GaN(0001) slab with three F adatoms per four first-layer Ga atoms, surface Ga atom (bonded to 3 N and 2 F; 1.8 Å below the surface's top heavy atom; one of 3 alike); r2SCAN ΔSCF on r2SCAN+rVV10 geometries (remark: its lab check passed, but had no case like this; the slab has an unscreened polarization field); final-state (screening) contribution to the Ga 2p3/2 binding energy shift from the substrate line: 0.43 eV